When the open step along [11-2] on the (111) surface of Al3Sc (L12 structure, unreconstructed, one layer high) is calculated with PBEsol (remark: the same calculation in r2SCAN+rVV10 missed its lab check), the ratio of step energies (this one's per length to that of the A step (close-packed, with a square microfacet)) is 1.46.
When the step along [001] on the (110) surface of W (Im-3m) (unreconstructed, one layer high) is calculated with PBEsol (remark: the same calculation in r2SCAN+rVV10 missed its lab check), the step energy per unit length normalized to that of the step along [1-11] is 1.42 and the isolated-ledge energy per unit length extrapolated from vicinal surfaces with 4.5–13.4 Å wide terraces is 300.9 meV/Å.
When the [1-11]-oriented step edge on the (110) face of NiAl intermetallic (Pm-3m, no. 221) (no reconstruction, monolayer-high) is calculated with RPBE on rescaled PBEsol geometries (remark: the same calculation in r2SCAN+rVV10 missed its lab check), the step energy per unit length normalized to that of the step along [001] is 1.09 and the isolated-ledge energy per unit length extrapolated from vicinal surfaces with 5.8–12.9 Å wide terraces is 112.6 meV/Å.
We ran r2SCAN+rVV10 on rescaled PBEsol geometries on the [0001]-oriented step edge on the (10-10) face of Ru (P63/mmc, no. 194) (no reconstruction, monolayer-high) (remark: this method missed its lab check; run without spin, though a magnetic state lies lower) and found that its step energy per unit length normalized to that of the step along [-12-10] is 2.45 and its isolated-ledge energy per unit length extrapolated from vicinal surfaces with 4.0–14.8 Å wide terraces is 258.7 meV/Å.
We ran PBEsol on the [11-2]-oriented open step edge on the (111) face of Cu (Fm-3m, no. 225) (no reconstruction, monolayer-high) (remark: the same calculation in r2SCAN+rVV10 missed its lab check) and found that its step energy per unit length relative to that of the close-packed B step (triangular microfacet), as a ratio is 1.18 and its isolated-ledge energy per unit length extrapolated from vicinal surfaces with 5.0–12.6 Å wide terraces is 138.8 meV/Å.
When the [11-2]-oriented open step edge on the (111) face of Rh (Fm-3m, no. 225) (no reconstruction, monolayer-high) is calculated with RPBE on rescaled PBEsol geometries (remark: the same calculation in r2SCAN+rVV10 missed its lab check), the step energy per unit length relative to that of the close-packed B step (triangular microfacet), as a ratio is 1.22 and the isolated-ledge energy per unit length extrapolated from vicinal surfaces with 5.3–13.3 Å wide terraces is 177.2 meV/Å.
We ran r2SCAN+rVV10 on rescaled PBEsol geometries on the close-packed step with a triangular microfacet (type B) between (111) terraces of Al (Fm-3m, no. 225) (no reconstruction, monolayer-high) (remark: this method missed its lab check; not converged with the slab's thickness or the k-mesh; not resolved from 1) and found that its ratio of step energies (this one's per length to that of the A step (close-packed, with a square microfacet)) is 0.98.
We ran LDA on rescaled PBEsol geometries on the A-type step on the (111) surface of Ir (Fm-3m, no. 225) (no reconstruction, monolayer-high) (remark: the same calculation in r2SCAN+rVV10 missed its lab check) and found that its step energy per unit length relative to that of the close-packed B step (triangular microfacet), as a ratio is 1.11 and its isolated-ledge energy per unit length extrapolated from vicinal surfaces with 6.3–13.3 Å wide terraces is 272.9 meV/Å.